1. (001)-oriented YRh4Ge2 surface (#136), 3.8 Å film: r2SCAN meta-GGA work function 4.48 eV